r2SCAN+rVV10 gives MnScSn2Te5 (Cmc2_1, #36) a magnetization of 0.18 T and a spin polarisation at the Fermi level of 41 %. r²SCAN predicts that Ti4Nb2C3As3 (C2/c) has a DOS(EF) of 0.39 per eV per atom. r2SCAN with spin–orbit coupling predicts that Hf3MnAl3Si2 (P-62m, #189) has a MCA constant of 0.66 MJ/m³ and a magnetocrystalline anisotropy (MCA) of 0.60 meV per magnetic atom. r2SCAN+rVV10 predicts that ordered TlI0.25Br0.75 (Cmmm, #65) has an average QTAIM charge of Tl of 0.65 e, an average QTAIM charge of I of -0.57 e and an average QTAIM charge of Br of -0.67 e.